Q: What does r2SCAN give for Y₅PtSe₄ (I4/mmm)?
A: The reflectivity for light of wavelength 450 nm is 18 %, the reflectivity for light of wavelength 550 nm is 29 %, the reflectivity for light of wavelength 633 nm is 38 % and the reflectivity for light of wavelength 650 nm is 42 %.

Task: estimate the r2SCAN result for Mg₃PdCu (Cmcm).
Answer: reflectivity for light of wavelength 450 nm 66 %, reflectivity for light of wavelength 550 nm 69 %, reflectivity for light of wavelength 633 nm 70 % and reflectivity for light of wavelength 650 nm 71 %

Task: estimate the r2SCAN result for VWMo₂ (Fm3̄m).
Answer: reflectivity for light of wavelength 450 nm 55 %, reflectivity for light of wavelength 550 nm 57 %, reflectivity for light of wavelength 633 nm 59 % and reflectivity for light of wavelength 650 nm 59 %

Q: What does r2SCAN give for simple hexagonal Sn?
A: The reflectivity for light of wavelength 450 nm is 88 %, the reflectivity for light of wavelength 550 nm is 87 %, the reflectivity for light of wavelength 633 nm is 81 % and the reflectivity for light of wavelength 650 nm is 79 %.